DFT results

| Compound | Symmetry | Case | Functional | Remark | Result |
|---|---|---|---|---|---|
| Mg4Rh7As6 | No. 229 | neutral Mg antisite on the As site, 34-atom cell | LDA | - | density of states within about 0.4 eV of the Fermi level 0.318 states/eV per atom |
| Co3AlSi5 | No. 2 | neutral vacant Al site, 36-atom cell | PBEsol | - | density of states within about 0.4 eV of the Fermi level 0.510 states/eV per atom |
| δ-WN | No. 187 | W-site Mg, 1 in 18 | SCAN | - | density of states within about 0.4 eV of the Fermi level 0.448 states/eV per atom |
| AgCoTe2 | R-3m | - | LDA | - | density of states within about 0.4 eV of the Fermi level 0.521 states/eV per atom |
| Ca5InSi2 | No. 69 | neutral interstitial Si, 32-atom cell | WC | - | density of states within about 0.4 eV of the Fermi level 0.551 states/eV per atom |
| Ti6Ir7Al16 | No. 225 | Al-site Hg (13-fold site), 1 in 16 | r2SCAN | - | density of states within about 0.4 eV of the Fermi level 0.544 states/eV per atom |
| Co2Si | Pnma | - | LDA | - | density of states within about 0.4 eV of the Fermi level 1.013 states/eV per atom; spin polarisation near the Fermi level -3.70 %; largest spin moment on one atom 0.203 μB |
| In5Al | No. 65 | - | HSE06 | doubtful | density of states within about 0.4 eV of the Fermi level 0.423 states/eV per atom |
| CuAsSe | No. 62 | - | BLYP | - | density of states within about 0.4 eV of the Fermi level 0.125 states/eV per atom |
| AgCu6 | No. 148 | Ag-site Pt, 1 in 4 | r2SCAN | - | density of states within about 0.4 eV of the Fermi level 0.302 states/eV per atom |
| Ag15In4Bi | P4/mmm | neutral Ag vacancy (site 3 of 6), 40-atom cell | OFR2 | - | density of states within about 0.4 eV of the Fermi level 0.322 states/eV per atom |
| Ba8Pt3Pd2 | C2/m | neutral Pd-on-Pt antisite (site 2 of 2), 26-atom cell | r2SCAN | - | density of states within about 0.4 eV of the Fermi level 0.517 states/eV per atom |
| ScCu4P2 | No. 136 | neutral vacant P site, 28-atom cell | HSE06 | - | density of states within about 0.4 eV of the Fermi level 0.233 states/eV per atom |
| Zr2Sn | P63/mmc | Hf substituting for Zr (11-fold site), 1 in 24 | AM05 | - | density of states within about 0.4 eV of the Fermi level 0.678 states/eV per atom |
| Pd5Zn6 | C2/m | - | r2SCAN | - | density of states within about 0.4 eV of the Fermi level 0.293 states/eV per atom |
| Cr4NiGaS8 | No. 216 | - | r2SCAN | - | density of states within about 0.4 eV of the Fermi level 0.248 states/eV per atom; spin polarisation near the Fermi level -82.09 %; largest spin moment on one atom 2.873 μB |